First-principles data

Compound & Symmetry & Case & Theory & Remark & Result \\
\hline
Pd3S & Cmcm & (112) surface, slab: large & r2SCAN meta-GGA & - & r²SCAN adsorption energy of O 1.58 eV; adsorption energy of OH calculated with the r²SCAN functional 0.00 eV; r2SCAN adsorption energy of O relative to that of OH 1.58 eV \\
potassium zinc selenide K2Zn21Se22 & P-4m2 & - & r2SCAN+rVV10 & - & calculated E_gap 1.67 eV \\
lithium thorium tin phosphide LiThSnP3 & P-3m1 & elements: metals & r2SCAN+rVV10 & - & energy cost of the most favourable interchange of two atoms of different species 2.13 eV \\
EuYPd6 intermetallic & P4/mmm & - & r2SCAN meta-GGA & the magnetic order is undecided & largest atomic magnetic moment 6.49 μB; magnetization 0.00 T; magnitude of the spin polarisation of the Fermi-level density of states 0.00 %; energy by which FM order is favored over the best competing order -2 meV per magnetic atom \\
Ta2Si3As & Pmma & - & r2SCAN meta-GGA & - & ΔHf 0.16 eV per atom \\
KTi6Sb8 & P6/mmm & - & r2SCAN+rVV10 & - & average volume per atom 25.2 Å^3/atom \\
copper beryllium cobalt oxide CuBe4CoO6 & P63/mmc & (11-22) face, no spin & r2SCAN+U & - & surface energy γ 2.09 J/m2 \\
Sc2Hf3Co3Cu2Sn2Sb3 & Imm2 & - & r2SCANh & - & calculated E_gap 0.81 eV \\
Ge4Si5O18 & C2 & - & r2SCAN meta-GGA & - & ΔHf -2.45 eV per atom \\
niobium copper telluride Nb6CuTe & Pm-3 & (221) face & r2SCAN meta-GGA & - & surface energy γ 1.85 J/m2 \\
molybdenum nitride Mo3N4 & P63/m & - & r2SCAN meta-GGA & - & calculated E_gap 0.00 eV \\
calcium scandium aluminum oxide CaScAl3O7 & P-1 & - & HSE06 hybrid DFT & - & total magnetic moment per atom 0.00 Bohr magnetons per atom \\
Ga2Si2O7 & P21/c & - & r2SCAN meta-GGA & - & average volume per atom 10.9 Å^3/atom \\
BaCu2O4 & I41/a & - & HSE06 hybrid DFT & - & ΔHf -1.15 eV per atom \\
lanthanum silver copper oxide La15AgCu16O48 & Cm & - & r2SCAN+U & - & mass density 7.08 g/cm3; decomposition energy (negative if stable) 54 meV/atom \\
Y3SiN4F & I4/mcm & neutral vacant nitrogen site, N-rich & r2SCAN meta-GGA & - & formation enthalpy 4.52 eV \\
FeCo2Ga4 intermetallic & I4/mmm & (110) face & r2SCAN meta-GGA & - & surface energy γ 1.52 J/m2 \\
Sc5Hf2Ta3Os10 & Immm & - & r2SCAN meta-GGA & - & average volume per atom 16.3 Å^3/atom \\
KGe2SiP3 & Pmc21 & - & r2SCAN meta-GGA & - & average volume per atom 25.1 Å^3/atom \\
zirconium tin oxide Zr7SnO16 & P-1 & - & r2SCAN meta-GGA & - & bulk elastic modulus 191 GPa \\
Sb2P3N7 & P-421m & - & r2SCAN+rVV10 & - & decomposition energy (negative if stable) 116 meV/atom \\
FeCrTeO6 & P42nm & - & r2SCAN+U & - & largest atomic magnetic moment 4.01 μB; magnetization 0.24 T; energy by which FM order is favored over the best competing order -44 meV per magnetic atom \\
Ca3PI3 & I4132 & (100) face & r2SCAN meta-GGA & - & surface energy γ 0.29 J/m2 \\
BN & P63/mmc & - & a calculation of effective masses (r2SCAN on HSE06's structure, without spin-orbit coupling) & - & energy separation between the CBM and the opposite-spin conduction band edge 0.00 eV; energy separation to the next conduction band at the CBM 3.81 eV; minimum VB1–VB2 splitting over states near the VBM 0.00 eV; minimum eigenvalue of the hole effective-mass tensor 0.79 mₑ; effective hole mass mh* along the direction of largest mass 24.87 mₑ; absolute VBM offset between spin channels 0.00 eV \\